Computed values

ScAsTe [P4/nmm] was studied in r²SCAN, where its principal component of the electric field gradient at the scandium site equals 0.76 ×10²¹ V/m², its scandium electric field gradient (EFG) asymmetry parameter equals 0.00, its Sc quadrupolar coupling constant CQ (absolute value) equals 4.04 MHz, its Sc NQR frequency ν_NQR (highest line) equals 0.865 MHz, its principal component of the electric field gradient at the arsenic site equals -26.2 ×10²¹ V/m² and its arsenic electric field gradient (EFG) asymmetry parameter equals 0.00.
Within r2SCAN+rVV10, BaAuSb [P-6m2] is found to have a principal component of the electric field gradient at the barium site of -3.82 ×10²¹ V/m², a barium electric field gradient (EFG) asymmetry parameter of 0.00, a Ba quadrupolar coupling constant CQ (absolute value) of 21.8 MHz, a Ba NQR frequency ν_NQR (highest line) of 10.9 MHz, a principal component of the electric field gradient at the antimony site of -24.8 ×10²¹ V/m² and an antimony electric field gradient (EFG) asymmetry parameter of 0.00.
Within r²SCAN, SrRhSi2 [Cmcm] is found to have a principal component of the electric field gradient at the silicon site of 2.87 ×10²¹ V/m² and a silicon electric field gradient (EFG) asymmetry parameter of 0.40.
Within r²SCAN, Ni6Zn6Zr [Immm] is found to have a principal component of the electric field gradient at the zirconium site of 0.91 ×10²¹ V/m², a zirconium electric field gradient (EFG) asymmetry parameter of 0.05, a Zr quadrupolar coupling constant CQ (absolute value) of 3.88 MHz and a Zr NQR frequency ν_NQR (highest line) of 1.16 MHz.